DFT results

At the r2SCAN+rVV10 level, the H interstitial near the amorphous HfO2/monolayer MoS2 interface (0.3 Å into the monolayer MoS2 from interface 1, bonded to 1 O at charge +1, bonded to 1 Hf at charge -1) (remark: one site in one model; its depth differs with its charge; the same calculation in HSE06 missed its lab check) shows a U_eff (q = 0) of -2.65 eV.
According to binary-encounter-Bethe (BEB) theory on Hartree-Fock orbitals with an ωB97M-V threshold, gaseous Ti(OEt)4 (name: tetraethoxotitanium) (remark: not checked against measurements; Hartree-Fock's electronic state may differ from DFT's) has a Maxwell-averaged electron ionisation rate coefficient ⟨σv⟩ at Te = 2 eV of 3.5e-16 m³/s, a Maxwell-averaged electron ionisation rate coefficient ⟨σv⟩ at Te = 3 eV of 3.5e-15 m³/s, a Maxwell-averaged electron ionisation rate coefficient ⟨σv⟩ at Te = 5 eV of 2.8e-14 m³/s and a Maxwell-averaged electron ionisation rate coefficient ⟨σv⟩ at Te = 10 eV of 1.7e-13 m³/s.
At the HSE06 level, interstitial Cd in diamond cubic Si (space group Fd-3m) (net spin 1 μB at charge +1 and 0 μB at charge 0, in a metastable form at charge 0) (remark: one charge is never the lowest (negative U)) shows a generalized coordinate change ΔQ, charge states +1/0 of 0.25 amu^½ Å and a peak atomic displacement for the +1/0 charge-state pair of 0.01 Å.
At the binary-encounter-Bethe (BEB) theory on Hartree-Fock orbitals with an ωB97M-V threshold level, gaseous RhCp (name: (cyclopentadienyl)rhodium) (remark: not checked against measurements; Hartree-Fock's electronic state may differ from DFT's) shows a σ_max (total electron-impact ionization) of 17.5 Å² and an electron impact energy at maximum σ_ion of 72 eV.
According to r2SCAN+rVV10, an inhibitor layer of aniline (bound by aniline → C6H6N* + ½ H2) on bare Cu(110) (1.08 nm² cell, 0.9 molecules per nm²) has an electron work function of 3.73 eV.
According to rev-vdW-DF2, Co(CH3N(CH3)CH2CHN(CH3)CH3) on the Co(0001) surface (remark: this method missed its lab check) has an E_form using solid Co and CH4, NH3 and H2 gases as references of 5.46 eV.
According to HSE06 ΔSCF on r2SCAN+rVV10 geometries, a C atom (bonded to H, N and C; one of 2 alike) of intact adsorbed pyridine on amorphous SiO2 bearing 4.1 fluorine atoms per square nanometer (surface concentration Γ = 0.69 nm⁻²) (remark: its lab check passed, but had no case like this; one small patch, and a learned potential made the glass; the surface is metastable, as it has a lower form) has a C 1s core-electron binding energy (CEBE) from the adsorbate-free substrate's vacuum level on a scale anchored to one measured line of 292.31 eV.
According to RPBE//rev-vdW-DF2, the elementary step RhI3* → RhI2* + I* on the Si-terminated (011) surface of MnP-type RhSi (axes b < a < c) (remark: this method puts whole depositions too far uphill) has a ΔrE for separately adsorbed species of -0.19 eV.
At the harmonic transition-state theory on rev-vdW-DF2 level, the reaction TaH3Cp2* + H* → TaH3(Cp)* + CpH* on Si-terminated TaSi2(10-12) (remark: this method missed its lab check on barriers; the surface itself rearranges; a lower path, on which other bonds change too, may exist; only an estimate, as no saddle converged; further bonds break past the saddle) shows a log10 of the reverse rate constant in s⁻¹ at 300 °C, per site at unit coverages of -10.6.
According to PBEsol + non-self-consistent spin-orbit coupling on rescaled r2SCAN geometries, an unsupported 1.88-nm-thick nanosheet with (110) faces, made of Nb (space group Im-3m, cubic) (8 ML, T = 300 K, I ∥ [1-1-1]) (remark: not checked against measurements) has a Sharvin conductance per unit width with EF shifted by -0.2 eV of 36.9 G₀/nm, a Sharvin conductance per unit width with EF shifted by -0.1 eV of 35.2 G₀/nm, a Sharvin conductance per unit width with EF shifted by +0.1 eV of 33.1 G₀/nm and a Sharvin conductance per unit width with EF shifted by +0.2 eV of 31.3 G₀/nm.
At the transition-state theory on rev-vdW-DF2//r2SCAN+rVV10 level, the reaction MoO2Cl2 → MoO2Cl2* (between the inhibitors) at a full inhibitor layer of pivalic acid (bound by tBuCOOH → C5H9O* + O* + ½ H2; 2.6 per nm²) on bare Mo(110) surface (1.54 nm² surface unit cell, gas-phase pressure of 10 Pa) (remark: not checked against measurements; from a constrained structure, not a true saddle; the inhibitors move aside, over an unknown barrier; the top may be a constrained point on the way into the layer; with estimated vibrations) shows a log k (base 10, k in s⁻¹) for the surface reaction from the adsorbed state at 400 °C of 8.8.
According to PBE0-D3(BJ), the gas-phase reaction Si(vinyl)F3 → SiHF3 + C2H2 (remark: not checked against measurements) has a heat of reaction at 298 K (ΔH, negative if exothermic) of 209.5 kJ mol⁻¹ and a reaction entropy at 298 K and 1 bar of 136 J/(mol K).
At the ωB97M-V//ωB97X-D3(BJ) level, the gas-phase dissociative ionization e⁻ + GeEtCl3 → GeCl3 + C2H5⁺ + 2 e⁻ (remark: not checked against measurements) shows a 0 K thermochemical threshold energy of 11.23 eV.
At the PBE0-D3(BJ) level, the gas-phase reaction La(iPrCp)3 + NH3 → La(iPrCp)2(NH2) + iPrCpH shows a modulus of the imaginary harmonic frequency of the transition structure of 542 cm-1, a d(N-H) of the breaking bond in the transition state of 1.642 Å, a d(La-C) of the breaking bond in the transition state of 3.127 Å, a TS C-H bond distance (bond being made) of 1.243 Å and a TS La-N bond distance (bond being made) of 2.398 Å.
According to r2SCAN+rVV10 with HSE06 band edges, a Ni_In center in AlIn3As4 (space group P-43m, cubic) (ordered alloy, under the most favorable growth conditions for the defect, Δμ_Ni = -0.38 eV and Δμ_In = -0.47 eV relative to the elemental phases) (remark: not checked against measurements) has a defect formation energy at the valence band maximum (q = 0) of 1.75 eV, a defect formation energy at the valence band maximum (q = -1) of 2.22 eV, a defect formation energy at the valence band maximum (q = -2) of 3.59 eV and a defect formation enthalpy with the Fermi energy at midgap of 1.70 eV.
At the rev-vdW-DF2 level, the reaction CuCl* + H* → Cu* + HCl* on Al-terminated θ-CuAl2(001) shows a Cu–Cl distance in the transition state, breaking bond of 3.03 Å, a Cl···H distance in the TS geometry (bond making) of 1.35 Å, a magnitude of the imaginary frequency at the transition state in the rigid-slab approximation of 40 cm-1, a net adsorbate charge at the transition state from Bader analysis of -1.00 e and a ZPVE correction to the forward barrier height of -0.01 eV.
At the harmonic transition-state theory on RPBE//rev-vdW-DF2 level, Al(CH3)ClF* → Al(CH3)F* + Cl* on Al/Ir-terminated IrAl(110) shows a log10(k1/s⁻¹), forward step, T = 200 °C of 8.7, a log10(k1/s⁻¹), forward step, T = 300 °C of 9.4, a log10(k1/s⁻¹), forward step, T = 400 °C of 10.0, a log10 of the reverse rate constant in s⁻¹ at 300 °C, per site at unit coverages of 9.6 and a log10 of the reactive sticking coefficient at 300 °C of 0.0.
At the r2SCAN-D4//ωB97X-D3(BJ) level, gaseous MoCl5(NHMe2)⁻ (triplet, anion of: pentachloro(dimethylamine)molybdenum) (remark: the singlet is spin-contaminated, so the true gap is probably about twice this) shows a singlet–triplet electronic energy gap (ES − ET) of 0.38 eV.
At the DD-PBE0 on r2SCAN geometries level, Co_i in CDO (SiCOH), CH3/Si = 2/3 (net charge 0, mean of per-cell minimum-energy sites) (remark: not checked against measurements; the glass is a bond-switching model) shows an E_sol (ref. free Co atom) of -0.44 eV.
At the LDA on rescaled PBEsol geometries level, the close-packed ledge of type A, with a fourfold microfacet, on (111)-oriented surfaces of CoSi2 (cubic fluorite, unreconstructed, terrace termination: full Si-Co-Si layer, step height: one layer, vicinal plane: (335), terrace width: 11.9 Å, edge: second lowest in PBEsol energy at midpoint μ, least coordinated edge atom: Si (CN 5), edge composition: stoichiometric) (remark: such dipoles came out smaller than the few measured ones) shows a step dipole per period along the edge (positive values lower the work function) of 0.224 D.
At the r2SCAN+rVV10 level, a Hf atom (bonded to 4 N) of gaseous tetrakis(diethylamido)hafnium (Hf(NEt2)4) (isolated-molecule calculation) shows a shortest Hf–N bond length of 2.04 Å and a longest Hf-N bond distance of 2.05 Å.
At the TASK on r2SCAN geometries level, Si (Fd-3m) with Sb on 1.56% of the Si sites (7.7×10²⁰ cm⁻³) (periodic array of neutral dopants, at the undoped r2SCAN lattice, no spin-orbit coupling) (remark: the same calculation in HSE06 missed its lab check) shows a computed change in Eg with doping (host-like valence edge to host-like conduction edge) of -0.032 eV.
According to r2SCAN-D4//ωB97X-D3(BJ), the gas-phase dissociation Ir(CO)(PF3) → Ir(PF3) + CO (remark: not checked against measurements) has a bond dissociation energy (BDE) at 0 K of 2.25 eV.
At the RPBE-D3//r2SCAN+rVV10 level, acetic acid adsorbed on bare monoclinic ZrO2(-111) (coverage 0.75 per nm², intact) (remark: at best metastable, as a reacted form is lower in r2SCAN+rVV10) shows an Ead (negative values indicate attraction to the surface) of -0.91 eV.
According to PBE0-D3(BJ) on r2SCAN+rVV10 geometries, the reaction B-N + HF → B-F + H-N of one molecule with one B-N bond in amorphous SiBCN containing 8 atomic percent hydrogen (modeled as Si28B24N54C8H10) (at one 1.45 Å bond picked for a low transition state and for a low product, with the attacked B bonded to 3 N, and the leaving N to 1 H and 2 B at angles of 104° and 118° to the bond) (remark: the same calculation in r2SCAN+rVV10 missed its lab check on reaction energies; the glass is a bond-switching model; this glass's gap and easiest reactions may be those of defects; the attacked bond doesn't fully break) has an overall reaction energy from the free gas molecule and guest-free glass to the product (negative if downhill) of -2.69 eV.
At the r2SCAN+rVV10 level, RuCp2 adsorbed on bare GaAs(110) (coverage 0.74 per nm², intact) shows a substrate deformation energy E_def,sub of 0.08 eV, a molecular deformation energy on adsorption of 0.04 eV, a ΔE_int of the deformed adsorbate and slab of -0.78 eV and a nonlocal dispersion component of E_ads of -0.44 eV.
At the r2SCAN on PBEsol geometries level, randomly placed Co atoms on Si sites in CoSi (space group P213) (6.2 per 100 lattice sites, or 12% of the Si sites, begun with parallel moments) (remark: this functional tends to overestimate metals' moments) shows a mean absolute local magnetic moment of 0.37 Bohr magnetons and a maximum absolute atomic magnetic moment of 2.00 Bohr magnetons.
At the vdW-DF2 level, InMe3 adsorbed on W(110), with half a layer of O in threefold hollows (2×1) (coverage 0.88 per nm², reacted: split into InCH3 (on W) and 2 × CH3 (on W), 2 In-C bonds opened) (remark: not checked against measurements; other products may be lower) shows a reactive chemisorption energy, gas-phase reference (negative = exothermic) of -1.07 eV.
At the HSE06-D3(BJ)//r2SCAN+rVV10 level, the reaction Al(CH3)3(g) + H* → Al(CH3)2* + CH4(g) (exchange with a surface group; the molecule's C atom bonds to the surface group's H atom, and the rest of the molecule stays on the surface) at a surface Ga atom on H-covered GaN(0001) (H on three top atoms in four, 1.05 nm² cell) (remark: not checked against measurements; other bonds change too) shows an E_rxn (separated products vs. separated reactants) of -1.82 eV, a reaction energy excluding product desorption (separated reactants to adsorbed products) of -1.96 eV and a desorption energy E_des (gaseous product) of 0.14 eV.
At the r²SCAN level, interstitially incorporated H close to where the HfO2/SiO2 stack meets a strained Si0.75Ge0.25(001) layer pseudomorphic to Si (bottom (001) Si0.75Ge0.25/SiO2 interface #4, site 0.4 Å into Si0.75Ge0.25, 2-fold coordinated to Si at q = +1, 1-fold to Si at q = -1) (remark: one site in one model; its depth differs with its charge; the same calculation in HSE06 missed its lab check) shows a U_eff (q = 0) of -1.50 eV.
At the RPBE level, C diffusion along the coincidence interface of Rh(111) with Al-terminated α-Al2O3(0001) (3:1 coincidence cell, rotation angle 30°, Al2O3 strained by -2.2% and -2.2%) (remark: the same calculation in r2SCAN missed its lab check; an idealized interface; the cell's two interfaces act on each other across the thin layer) shows a diffusion activation energy along [-101], including any defect formation of 1.22 eV, a diffusion activation energy along [1-21], including any defect formation of 1.22 eV, an activation energy in the easiest direction minus the bulk value of -0.32 eV and a difference between grain-boundary and bulk activation energies plus segregation energy (lowest-barrier direction) of -0.19 eV.
At the B2GP-PLYP-D3(BJ)//ωB97X-D3(BJ) level, the gas-phase dissociation GeH2Me2 → GeHMe2 + H (remark: not checked against measurements) shows a bond dissociation energy (BDE) at 0 K of 3.55 eV.